An O atom (bonded to 2 In and 1 Ga; 2.67 Å from the defect) at an O vacancy (charge 0; the missing O was bonded to 2 In and 2 Ga; nearest metals Ga at 1.6 Å, Ga at 1.7 Å, In at 2.6 Å, In at 2.8 Å and Ga at 3.4 Å) in amorphous In-Ga-O with In:Ga = 2:1 was studied in r²SCAN (remark: not checked against measurements; a learned potential made the glass; includes a lasting rearrangement of the glass; with the core hole its sign may differ), where its O 1s binding energy shift in the initial-state approximation, relative to the O mean in the pristine film equals 0.27 eV and its defect-induced initial-state shift in the O 1s binding energy of the same atom equals 0.26 eV.
An O atom (neighbours Zn at 1.89 Å (which has 3 O), Zn at 2.07 Å (4 O), In at 2.17 Å (6 O), In at 2.26 Å (5 O); 2.56 Å from the defect) at an O vacancy (charge +2; the missing O was bonded to 1 In and 3 Zn; nearest metals Zn at 2.2 Å, Zn at 2.2 Å, In at 2.6 Å, Zn at 2.6 Å and Zn at 3.5 Å) in amorphous In-Zn oxide (In:Zn = 1:3) was studied in r²SCAN (remark: not checked against measurements; a learned potential made the glass; without the cell's charged background, about 0.2 eV higher per unit of positive charge; with the core hole its sign may differ), where its O 1s binding energy shift in the initial-state approximation, relative to the O mean in the pristine film equals 0.59 eV and its defect-induced initial-state shift in the O 1s binding energy of the same atom equals 0.55 eV.
Within r²SCAN, an O atom (neighbours Zn at 1.90 Å (which has 4 O), In at 2.07 Å (5 O), In at 2.11 Å (5 O); 2.89 Å from the defect) at an O vacancy (charge +2; the missing O was bonded to 3 In and 1 Zn; nearest metals Zn at 2.1 Å, In at 2.5 Å, In at 2.6 Å, In at 2.8 Å and Zn at 3.1 Å) in amorphous InGaZnO_x (In/Ga/Zn molar ratio 5/1/3) (remark: not checked against measurements; a learned potential made the glass; includes a lasting rearrangement of the glass; without the cell's charged background, about 0.2 eV higher per unit of positive charge; with the core hole its sign may differ) is found to have an O 1s binding energy shift in the initial-state approximation, relative to the O mean in the pristine film of -0.70 eV and a defect-induced initial-state shift in the O 1s binding energy of the same atom of -0.66 eV.
An O atom (bonded to 2 In and 2 Ga; 2.77 Å from the defect) at an O vacancy holding one H (charge +1; as H on metal; the missing O was bonded to 3 In; nearest metals In at 2.2 Å, In at 2.5 Å, In at 2.6 Å, In at 2.8 Å and Ga at 3.0 Å) in amorphous In-Ga-O with In:Ga = 3:1 was studied in r²SCAN (remark: not checked against measurements; a learned potential made the glass; without the cell's charged background, about 0.2 eV higher per unit of positive charge; with the core hole its sign may differ), where its O 1s binding energy shift in the initial-state approximation, relative to the O mean in the pristine film equals 0.59 eV and its defect-induced initial-state shift in the O 1s binding energy of the same atom equals 0.06 eV.
An O atom (bonded to 3 Zn; 3.95 Å from the defect) at an O vacancy (charge +2; the missing O was bonded to 1 Ga and 2 Zn; nearest metals Zn at 2.4 Å, Ga at 2.4 Å, Zn at 3.0 Å, Zn at 3.2 Å and Zn at 3.5 Å) in amorphous Ga-Zn-O with Ga:Zn = 1:2 was studied in r²SCAN (remark: not checked against measurements; a learned potential made the glass; without the cell's charged background, about 0.2 eV higher per unit of positive charge; with the core hole its sign may differ), where its O 1s binding energy shift in the initial-state approximation, relative to the O mean in the pristine film equals -0.63 eV and its defect-induced initial-state shift in the O 1s binding energy of the same atom equals 0.05 eV.
An O atom (bonded to 2 In, 1 Ga and 1 Zn; 2.95 Å from the defect) at interstitial H (charge +1; as a hydroxyl; nearest metals Zn at 2.4 Å, In at 2.6 Å, In at 2.7 Å, In at 2.8 Å and In at 3.4 Å) in amorphous InGaZnO_x (In/Ga/Zn molar ratio 3/1/1) was studied in r²SCAN (remark: not checked against measurements; a learned potential made the glass; without the cell's charged background, about 0.2 eV higher per unit of positive charge; with the core hole its sign may differ), where its O 1s binding energy shift in the initial-state approximation, relative to the O mean in the pristine film equals 0.61 eV and its defect-induced initial-state shift in the O 1s binding energy of the same atom equals 0.23 eV.
An O atom (bonded to 3 Ga; to 1 In and 2 Ga without the defect; 3.96 Å from the defect) at an O vacancy (charge +2; the missing O was bonded to 3 Ga; nearest metals Ga at 2.1 Å, Ga at 2.4 Å, Ga at 3.0 Å, Ga at 3.1 Å and Ga at 3.6 Å) in amorphous In-Ga-O with In:Ga = 1:5 was studied in r²SCAN (remark: not checked against measurements; a learned potential made the glass; includes a lasting rearrangement of the glass; without the cell's charged background, about 0.2 eV higher per unit of positive charge; with the core hole its sign may differ), where its O 1s binding energy shift in the initial-state approximation, relative to the O mean in the pristine film equals 0.16 eV and its defect-induced initial-state shift in the O 1s binding energy of the same atom equals 0.34 eV.
An O atom (bonded to 3 Ga; 2.67 Å from the defect) at an O vacancy with one H 2.4 Å away (charge -1; as H on metal; the missing O was bonded to 4 Ga; the metals nearest to the vacant site are Ga at 1.2 Å, Ga at 1.5 Å, Ga at 3.2 Å, Ga at 3.4 Å and Ga at 3.4 Å) in glassy Ga2O3 was studied in r²SCAN (remark: not checked against measurements; a learned potential made the glass; metals trap two of the electrons; without the cell's charged background, about 0.2 eV higher per unit of positive charge; with the core hole its sign may differ), where its O 1s binding energy shift in the initial-state approximation, relative to the O mean in the pristine film equals 0.74 eV and its defect-induced initial-state shift in the O 1s binding energy of the same atom equals 0.22 eV.
An O atom (bonded to 1 In and 3 Zn; 3.57 Å from the defect) at interstitial H (charge +1; as a hydroxyl; nearest metals In at 2.4 Å, In at 2.4 Å, Ga at 2.4 Å, Zn at 2.6 Å and Zn at 3.2 Å) in amorphous InGaZnO_x (In/Ga/Zn molar ratio 3/1/2) was studied in r²SCAN (remark: not checked against measurements; a learned potential made the glass; without the cell's charged background, about 0.2 eV higher per unit of positive charge; with the core hole its sign may differ), where its O 1s binding energy shift in the initial-state approximation, relative to the O mean in the pristine film equals -0.39 eV and its defect-induced initial-state shift in the O 1s binding energy of the same atom equals 0.13 eV.
An O atom (bonded to 1 In and 2 Ga; 2.98 Å from the defect) at an O vacancy (charge 0; the missing O was bonded to 1 In and 2 Ga; nearest metals Ga at 1.7 Å, Ga at 1.8 Å, In at 2.6 Å, In at 3.2 Å and Zn at 3.5 Å) in amorphous InGaZnO_x (In/Ga/Zn molar ratio 2/3/1) was studied in r²SCAN (remark: not checked against measurements; a learned potential made the glass; with the core hole its sign may differ), where its O 1s binding energy shift in the initial-state approximation, relative to the O mean in the pristine film equals -0.03 eV and its defect-induced initial-state shift in the O 1s binding energy of the same atom equals 0.04 eV.
An O atom (bonded to 2 In, 1 Ga and 1 Zn; 3.28 Å from the defect) at interstitial H (charge +1; as a hydroxyl; nearest metals In at 2.6 Å, In at 2.7 Å, In at 2.8 Å, In at 2.9 Å and Ga at 3.1 Å) in amorphous InGaZnO_x (In/Ga/Zn molar ratio 4/2/3) was studied in r²SCAN (remark: not checked against measurements; a learned potential made the glass; without the cell's charged background, about 0.2 eV higher per unit of positive charge; with the core hole its sign may differ), where its O 1s binding energy shift in the initial-state approximation, relative to the O mean in the pristine film equals 0.62 eV and its defect-induced initial-state shift in the O 1s binding energy of the same atom equals 0.12 eV.
Within r²SCAN, an O atom (bonded to 2 Ga and 1 Zn; 2.63 Å from the defect) at an O vacancy with one H 2.5 Å away (charge -1; as H on metal; the missing O was bonded to 2 Ga and 2 Zn; the metals nearest to the vacant site are Zn at 1.6 Å, Ga at 2.1 Å, Ga at 2.2 Å, Zn at 2.4 Å and Ga at 3.6 Å) in amorphous Ga-Zn-O with Ga:Zn = 2:1 (remark: not checked against measurements; a learned potential made the glass; metals trap two of the electrons; without the cell's charged background, about 0.2 eV higher per unit of positive charge; with the core hole its sign may differ) is found to have an O 1s binding energy shift in the initial-state approximation, relative to the O mean in the pristine film of -0.32 eV and a defect-induced initial-state shift in the O 1s binding energy of the same atom of -0.35 eV.
An O atom (neighbours Zn at 1.96 Å (which has 4 O), Zn at 2.04 Å (4 O), Zn at 2.05 Å (4 O), In at 2.14 Å (5 O); 2.43 Å from the defect) at an O vacancy (charge +2; the missing O was bonded to 1 In and 3 Zn; nearest metals Zn at 1.8 Å, Zn at 2.0 Å, Zn at 2.2 Å, In at 2.4 Å and Ga at 3.5 Å) in amorphous In-Ga-Zn oxide (In:Ga:Zn = 1:1:4) was studied in r²SCAN (remark: not checked against measurements; a learned potential made the glass; without the cell's charged background, about 0.2 eV higher per unit of positive charge; with the core hole its sign may differ), where its O 1s binding energy shift in the initial-state approximation, relative to the O mean in the pristine film equals 0.47 eV and its defect-induced initial-state shift in the O 1s binding energy of the same atom equals 0.42 eV.
Within r²SCAN, an O atom (neighbours Ga at 1.83 Å (which has 4 O), Zn at 2.00 Å (5 O), In at 2.38 Å (6 O), In at 2.38 Å (5 O); 2.33 Å from the defect) at an O vacancy (charge +2; the missing O was bonded to 1 In, 1 Ga and 2 Zn; nearest metals Ga at 2.3 Å, Zn at 2.3 Å, Zn at 2.5 Å, In at 2.6 Å and Zn at 3.1 Å) in amorphous InGaZnO_x (In/Ga/Zn molar ratio 3/2/1) (remark: not checked against measurements; a learned potential made the glass; without the cell's charged background, about 0.2 eV higher per unit of positive charge; with the core hole its sign may differ) is found to have an O 1s binding energy shift in the initial-state approximation, relative to the O mean in the pristine film of 0.53 eV and a defect-induced initial-state shift in the O 1s binding energy of the same atom of 0.83 eV.
Within r²SCAN, an O atom (bonded to 2 In and 2 Zn; 2.60 Å from the defect) at interstitial H (charge -1; as a hydroxyl; nearest metals In at 2.3 Å, In at 2.5 Å, Zn at 2.5 Å, Zn at 2.6 Å and Zn at 2.7 Å) in amorphous In-Ga-Zn oxide (In:Ga:Zn = 2:1:3) (remark: not checked against measurements; a learned potential made the glass; metals trap two of the electrons, and in HSE06 such forms are almost never as stable as charge +1; without the cell's charged background, about 0.2 eV higher per unit of positive charge; with the core hole its sign may differ) is found to have an O 1s binding energy shift in the initial-state approximation, relative to the O mean in the pristine film of 0.30 eV and a defect-induced initial-state shift in the O 1s binding energy of the same atom of 0.01 eV.
An O atom (bonded to 1 In and 2 Zn; 3.12 Å from the defect) at an O vacancy with one H 2.2 Å away (charge -1; as H on metal; the missing O was bonded to 3 Ga; the metals nearest to the vacant site are Ga at 1.6 Å, Ga at 1.6 Å, Ga at 2.5 Å, Ga at 3.2 Å and Ga at 3.3 Å) in amorphous InGaZnO_x (In/Ga/Zn molar ratio 1/3/2) was studied in r²SCAN (remark: not checked against measurements; a learned potential made the glass; metals trap two of the electrons, and in HSE06 such forms are almost never as stable as charge +1; without the cell's charged background, about 0.2 eV higher per unit of positive charge; with the core hole its sign may differ), where its O 1s binding energy shift in the initial-state approximation, relative to the O mean in the pristine film equals -0.56 eV and its defect-induced initial-state shift in the O 1s binding energy of the same atom equals -0.32 eV.
An O atom (neighbours Zn at 1.91 Å (which has 4 O), Zn at 1.92 Å (4 O), In at 2.09 Å (5 O), Zn at 2.11 Å (5 O); 3.36 Å from the defect) at an O vacancy holding one H (charge -1; as H on metal; the missing O was bonded to 3 In; nearest metals In at 1.9 Å, In at 2.0 Å, In at 2.7 Å, Zn at 3.0 Å and Zn at 3.1 Å) in amorphous In-Zn-O with In:Zn = 2:1 was studied in r²SCAN (remark: not checked against measurements; a learned potential made the glass; it may ionize in a larger cell; metals trap two of the electrons, and in HSE06 such forms are almost never as stable as charge +1; without the cell's charged background, about 0.2 eV higher per unit of positive charge; with the core hole its sign may differ), where its O 1s binding energy shift in the initial-state approximation, relative to the O mean in the pristine film equals -0.21 eV and its defect-induced initial-state shift in the O 1s binding energy of the same atom equals 0.34 eV.
Within r²SCAN, an O atom (bonded to 3 In and 1 Ga; to 2 In and 1 Ga without the defect; 3.49 Å from the defect) at an O vacancy (charge +2; the missing O was bonded to 3 In and 1 Ga; nearest metals Ga at 2.0 Å, In at 2.3 Å, In at 2.4 Å, In at 2.9 Å and In at 3.5 Å) in amorphous In-Ga-Zn oxide (In:Ga:Zn = 10:1:1) (remark: not checked against measurements; a learned potential made the glass; includes a lasting rearrangement of the glass; without the cell's charged background, about 0.2 eV higher per unit of positive charge; with the core hole its sign may differ) is found to have an O 1s binding energy shift in the initial-state approximation, relative to the O mean in the pristine film of 0.48 eV and a defect-induced initial-state shift in the O 1s binding energy of the same atom of 0.46 eV.
An O atom (bonded to 2 In and 2 Zn; 3.49 Å from the defect) at an O vacancy holding two H (charge +2; as one H on metal and a hydroxyl; the missing O was bonded to 2 In and 2 Zn; nearest metals Zn at 1.9 Å, In at 2.1 Å, Zn at 2.6 Å, In at 3.0 Å and In at 3.6 Å) in amorphous In-Zn-O with In:Zn = 1:1 was studied in r²SCAN (remark: not checked against measurements; a learned potential made the glass; without the cell's charged background, about 0.2 eV higher per unit of positive charge; with the core hole its sign may differ), where its O 1s binding energy shift in the initial-state approximation, relative to the O mean in the pristine film equals 0.02 eV and its defect-induced initial-state shift in the O 1s binding energy of the same atom equals 0.01 eV.
An O atom (bonded to 2 In and 1 Zn; 3.83 Å from the defect) at interstitial H (charge +1; as a hydroxyl; nearest metals In at 2.5 Å, In at 2.6 Å, In at 2.7 Å, Ga at 2.7 Å and Zn at 3.0 Å) in amorphous In-Ga-Zn oxide (In:Ga:Zn = 5:1:6) was studied in r²SCAN (remark: not checked against measurements; a learned potential made the glass; without the cell's charged background, about 0.2 eV higher per unit of positive charge; with the core hole its sign may differ), where its O 1s binding energy shift in the initial-state approximation, relative to the O mean in the pristine film equals -0.41 eV and its defect-induced initial-state shift in the O 1s binding energy of the same atom equals 0.01 eV.
An O atom (bonded to 1 In and 2 Ga; 2.80 Å from the defect) at an O vacancy holding two H (charge 0; as two H on metals; the missing O was bonded to 1 In and 3 Zn; nearest metals Zn at 1.8 Å, In at 1.9 Å, Zn at 2.0 Å, Zn at 3.2 Å and Zn at 3.2 Å) in underdense amorphous InGaZnO4 of density 4.75 g/cm³ was studied in r²SCAN (remark: not checked against measurements; a learned potential made the glass; includes a lasting rearrangement of the glass; with the core hole its sign may differ), where its O 1s binding energy shift in the initial-state approximation, relative to the O mean in the pristine film equals 0.03 eV and its defect-induced initial-state shift in the O 1s binding energy of the same atom equals -0.13 eV.
Within r²SCAN, an O atom (bonded to 2 In and 1 Ga; to 1 In and 2 Ga without the defect; 2.51 Å from the defect) at an O vacancy with one H 3.0 Å away (charge +1; as H on metal; the missing O was bonded to 2 In and 2 Ga; the metals nearest to the vacant site are In at 2.2 Å, Ga at 2.4 Å, Ga at 2.4 Å, In at 2.8 Å and Ga at 3.4 Å) in amorphous In-Ga-O with In:Ga = 1:1 (remark: not checked against measurements; a learned potential made the glass; without the cell's charged background, about 0.2 eV higher per unit of positive charge; with the core hole its sign may differ) is found to have an O 1s binding energy shift in the initial-state approximation, relative to the O mean in the pristine film of 0.21 eV and a defect-induced initial-state shift in the O 1s binding energy of the same atom of -0.19 eV.
An O atom (bonded to 2 Ga and 2 Zn; to 2 Ga and 1 Zn without the defect; 3.05 Å from the defect) at an O vacancy holding one H (charge +1; as H on metal; the missing O was bonded to 2 Ga and 1 Zn; nearest metals Ga at 1.6 Å, Ga at 2.0 Å, Zn at 2.5 Å, Zn at 3.1 Å and Zn at 3.3 Å) in amorphous Ga-Zn-O with Ga:Zn = 1:1 was studied in r²SCAN (remark: not checked against measurements; a learned potential made the glass; without the cell's charged background, about 0.2 eV higher per unit of positive charge; with the core hole its sign may differ), where its O 1s binding energy shift in the initial-state approximation, relative to the O mean in the pristine film equals 0.77 eV and its defect-induced initial-state shift in the O 1s binding energy of the same atom equals 0.75 eV.
An O atom (bonded to 2 In and 2 Zn; 3.71 Å from the defect) at an O vacancy holding one H (charge -1; as H on metal; the missing O was bonded to 1 Ga and 3 Zn; nearest metals Zn at 1.7 Å, Ga at 2.1 Å, Zn at 2.5 Å, Zn at 2.8 Å and In at 2.8 Å) in amorphous InGaZnO_x (In/Ga/Zn molar ratio 2/1/2) was studied in r²SCAN (remark: not checked against measurements; a learned potential made the glass; it may ionize in a larger cell; metals trap two of the electrons, and in HSE06 such forms are almost never as stable as charge +1; without the cell's charged background, about 0.2 eV higher per unit of positive charge; with the core hole its sign may differ), where its O 1s binding energy shift in the initial-state approximation, relative to the O mean in the pristine film equals -0.09 eV and its defect-induced initial-state shift in the O 1s binding energy of the same atom equals 0.29 eV.
Within r²SCAN, an O atom (bonded to 4 Zn; to 5 Zn without the defect; 3.37 Å from the defect) at interstitial H (charge +1; as a hydroxyl; nearest metals Ga at 2.4 Å, Zn at 2.4 Å, Zn at 2.5 Å, Ga at 2.6 Å and Zn at 2.7 Å) in amorphous Ga-Zn-O with Ga:Zn = 1:5 (remark: not checked against measurements; a learned potential made the glass; without the cell's charged background, about 0.2 eV higher per unit of positive charge; with the core hole its sign may differ) is found to have an O 1s binding energy shift in the initial-state approximation, relative to the O mean in the pristine film of -0.07 eV and a defect-induced initial-state shift in the O 1s binding energy of the same atom of -0.09 eV.
An O atom (bonded to 3 Ga; 3.44 Å from the defect) at an O vacancy (charge 0; the missing O was bonded to 1 In and 2 Ga; nearest metals In at 1.7 Å, Ga at 1.8 Å, Ga at 2.8 Å, Ga at 3.1 Å and In at 3.3 Å) in amorphous In-Ga-O with In:Ga = 1:2 was studied in r²SCAN (remark: not checked against measurements; a learned potential made the glass; includes a lasting rearrangement of the glass; with the core hole its sign may differ), where its O 1s binding energy shift in the initial-state approximation, relative to the O mean in the pristine film equals 0.29 eV and its defect-induced initial-state shift in the O 1s binding energy of the same atom equals 0.26 eV.
An O atom (bonded to 2 Ga and 1 Zn; 3.43 Å from the defect) at interstitial H (charge -1; as a hydroxyl; nearest metals Ga at 2.2 Å, Zn at 2.5 Å, Ga at 2.5 Å, Ga at 2.7 Å and Ga at 3.1 Å) in amorphous Ga-Zn-O with Ga:Zn = 5:1 was studied in r²SCAN (remark: not checked against measurements; a learned potential made the glass; metals trap two of the electrons; includes a lasting rearrangement of the glass; without the cell's charged background, about 0.2 eV higher per unit of positive charge; with the core hole its sign may differ), where its O 1s binding energy shift in the initial-state approximation, relative to the O mean in the pristine film equals -0.07 eV and its defect-induced initial-state shift in the O 1s binding energy of the same atom equals -0.07 eV.
Within r²SCAN, an O atom (bonded to 4 In; 3.33 Å from the defect) at an O vacancy (charge 0; the missing O was bonded to 3 In; nearest metals In at 1.7 Å, In at 1.8 Å, In at 2.1 Å, In at 3.5 Å and In at 3.8 Å) in amorphous In-Zn oxide (In:Zn = 5:1) (remark: not checked against measurements; a learned potential made the glass; it may ionize in a larger cell; with the core hole its sign may differ) is found to have an O 1s binding energy shift in the initial-state approximation, relative to the O mean in the pristine film of 0.17 eV and a defect-induced initial-state shift in the O 1s binding energy of the same atom of 0.20 eV.
Within r²SCAN, an O atom (neighbours Zn at 1.94 Å (which has 4 O), Zn at 1.95 Å (5 O), Ga at 1.97 Å (5 O), In at 2.50 Å (4 O); 3.4 Å from the defect) at an O vacancy holding one H (charge -1; as H on metal; the missing O was bonded to 1 In, 1 Ga and 1 Zn; nearest metals Ga at 1.5 Å, In at 1.8 Å, Zn at 2.3 Å, In at 3.4 Å and Ga at 3.6 Å) in amorphous InGaZnO_x (In/Ga/Zn molar ratio 1/4/1) (remark: not checked against measurements; a learned potential made the glass; metals trap two of the electrons, and in HSE06 such forms are almost never as stable as charge +1; without the cell's charged background, about 0.2 eV higher per unit of positive charge; with the core hole its sign may differ) is found to have an O 1s binding energy shift in the initial-state approximation, relative to the O mean in the pristine film of -0.43 eV and a defect-induced initial-state shift in the O 1s binding energy of the same atom of -0.43 eV.
An O atom (bonded to 4 Zn; to 1 In and 2 Zn without the defect; 2.80 Å from the defect) at interstitial H (charge -1; as a hydroxyl; nearest metals Zn at 2.2 Å, Zn at 2.4 Å, Zn at 2.5 Å, In at 2.7 Å and In at 2.7 Å) in amorphous In-Zn-O with In:Zn = 1:2 was studied in r²SCAN (remark: not checked against measurements; a learned potential made the glass; metals trap two of the electrons, and in HSE06 such forms are almost never as stable as charge +1; includes a lasting rearrangement of the glass; without the cell's charged background, about 0.2 eV higher per unit of positive charge; with the core hole its sign may differ), where its O 1s binding energy shift in the initial-state approximation, relative to the O mean in the pristine film equals 0.12 eV and its defect-induced initial-state shift in the O 1s binding energy of the same atom equals 0.62 eV.
Within r²SCAN, an O atom (bonded to 2 In and 2 Zn; 3.89 Å from the defect) at interstitial H (charge -1; as H on metal; nearest metals Zn at 1.7 Å, Zn at 1.7 Å, Zn at 2.1 Å, Zn at 2.6 Å and In at 3.1 Å) in amorphous In-Zn oxide (In:Zn = 1:5) (remark: not checked against measurements; a learned potential made the glass; usually not the lowest form at this charge; without the cell's charged background, about 0.2 eV higher per unit of positive charge; with the core hole its sign may differ) is found to have an O 1s binding energy shift in the initial-state approximation, relative to the O mean in the pristine film of 0.06 eV and a defect-induced initial-state shift in the O 1s binding energy of the same atom of 0.02 eV.
Within r²SCAN, an O atom (bonded to 4 In; 3.54 Å from the defect) at an O vacancy (charge +2; the missing O was bonded to 4 In; nearest metals In at 2.1 Å, In at 2.3 Å, In at 2.6 Å, In at 2.7 Å and In at 3.3 Å) in glassy In2O3 (remark: not checked against measurements; a learned potential made the glass; without the cell's charged background, about 0.2 eV higher per unit of positive charge; with the core hole its sign may differ) is found to have an O 1s binding energy shift in the initial-state approximation, relative to the O mean in the pristine film of 0.17 eV and a defect-induced initial-state shift in the O 1s binding energy of the same atom of -0.01 eV.